Pd(111) (clean surface), ordered monolayer of the phosphonic acid C4H11O3P (R-PO(OH)2 → RPO3H* + ½ H2, R = butyl) by optB88-vdW on rev-vdW-DF2 geometries (remark: this kind of calculation missed its lab check; r2SCAN+rVV10's magnetism here may be an artefact) => molecular areal density of lowest energy per molecule (candidates 3.81, 4.36 and 5.09) 3.81 molecules/nm²
hydroxylated wurtzite ZnO(0001), with 5.6 bridging OH per nm², ordered monolayer of the aminosilane C22H49NSi (O-H* + R-SiMe2(NMe2) → O-SiMe2R* + HNMe2, R = octadecyl) by r²SCAN+rVV10 on rev-vdW-DF2 geometries (remark: this kind of calculation missed its lab check; the polar slab has an unscreened field) => coverage Γ with the lowest energy per adsorbed molecule (2.22 or 2.77) 2.77 molecules/nm²
Al(111) (clean surface), ordered monolayer of the phosphonic acid C6H2F5O3P (R-PO(OH)2 → RPO3H* + ½ H2, R = pentafluorophenyl) by r²SCAN+rVV10 on rev-vdW-DF2 geometries (remark: this kind of calculation missed its lab check) => molecular areal density of lowest energy per molecule (candidates 2.9, 3.63 and 4.15) 4.15 molecules/nm²
Pt(111) (clean surface), ordered monolayer of the phosphonic acid C12H27O3P (R-PO(OH)2 → RPO3* + H2, R = dodecyl) by rev-vdW-DF2 (remark: this kind of calculation missed its lab check) => molecular areal density of lowest energy per molecule (candidates 3.75, 4.28 and 5) 4.28 molecules/nm²
clean NiAl(110), ordered monolayer of the alkyne C10H18 (R-C≡CH → RCC* + ½ H2, R = octyl) by rev-vdW-DF2 (remark: this kind of calculation missed its lab check) => coverage Γ with the lowest energy per adsorbed molecule (3.46 or 4.33) 4.33 molecules/nm²
Rh(111) (clean surface), ordered monolayer of the amine C18H39N (R-NH2 → RNH2*, R = octadecyl) by BEEF-vdW on rev-vdW-DF2 geometries (remark: this kind of calculation missed its lab check) => molecular areal density of lowest energy per molecule (candidates 4.02, 4.6 and 5.36) 5.36 molecules/nm²
bare RuAl(110), ordered monolayer of the phosphonic acid C11H23O3P (R-PO(OH)2 → RPO3H* + ½ H2, R = undec-10-enyl) by optB88-vdW on rev-vdW-DF2 geometries (remark: this kind of calculation missed its lab check; r2SCAN+rVV10's magnetism here may be an artefact) => coverage Γ with the lowest energy per adsorbed molecule (3.19 or 3.99) 3.19 molecules/nm²
Ta(110) (clean surface), ordered monolayer of the thiol C18H38S (R-SH → RS* + ½ H2, R = octadecyl) by optB88-vdW on rev-vdW-DF2 geometries (remark: this kind of calculation missed its lab check) => molecular areal density of lowest energy per molecule (candidates 3.72, 4.35 and 5.21) 3.72 molecules/nm²
Cu(110) (clean surface), ordered monolayer of the thiol C18H38S (R-SH → RS* + ½ H2, R = octadecyl) by BEEF-vdW on rev-vdW-DF2 geometries (remark: this kind of calculation missed its lab check; without the metal adatoms that real thiolates bind) => molecular areal density of lowest energy per molecule (candidates 3.72, 4.46 and 5.58) 3.72 molecules/nm²
bare Co(0001), ordered monolayer of the thiol C12H26S (R-SH → RS* + ½ H2, R = dodecyl) by rev-vdW-DF2 (remark: this kind of calculation missed its lab check) => molecular areal density of lowest energy per molecule (candidates 3.81, 4.76 and 5.44) 5.44 molecules/nm²
Ni(111) (clean surface), ordered monolayer of the alkyne C14H26 (R-C≡CH → RCC* + ½ H2, R = dodecyl) by r²SCAN+rVV10 on rev-vdW-DF2 geometries (remark: this kind of calculation missed its lab check) => molecular areal density of lowest energy per molecule (candidates 3.85, 4.81 and 5.5) 5.50 molecules/nm²
adsorbate-free monoclinic WO3(001) surface, ordered monolayer of C6H6O (R-OH → RO* + H*, R = phenyl, H* on a surface anion) by r²SCAN+rVV10 on rev-vdW-DF2 geometries (remark: this kind of calculation missed its lab check; at one density or more, protons moved, so the layer isn't quite the equation's product) => coverage Γ with the lowest energy per adsorbed molecule (1.84 or 3.69) 3.69 molecules/nm²